With r2SCAN+rVV10, we obtain for GaEt3 adsorbed on hydroxylated bixbyite Y2O3(111), with 3.1 bridging OH per nm² (intact molecule, surface coverage 0.52 nm^-2) (remark: not checked against measurements) a ΔE_ads (negative means binding) of -2.09 eV.
Calculations on Zr(NMe2)4 adsorbed on fluorinated α-Al2O3(0001), with 15.3 bridging F per nm² (intact molecule, surface coverage 0.73 nm^-2) with RPBE-D3//r2SCAN+rVV10 (remark: not checked against measurements) yield a ΔE_ads (negative means binding) of -0.63 eV.
Calculations on Mo(PhEt)2 adsorbed on Mo(110) precovered with 9.1 NH per nm² (1.75 nm² cell, PhEt: ethylbenzene) with rev-vdW-DF2 (remark: this method missed its lab check on clean surfaces; the program warned about an electronic state) yield a binding energy to the surface (negative if bound) of -0.86 eV.
With RPBE//rev-vdW-DF2, we obtain for adsorbed SiH4 on a NiSi(111) surface terminated by nickel and silicon and already carrying 1.9 acetylacetonate ligands per square nanometer (1.54 nm² cell, acac: acetylacetonate) (remark: the same calculation in rev-vdW-DF2 missed its lab check on clean surfaces) a binding energy to the surface (negative if bound) of 0.20 eV.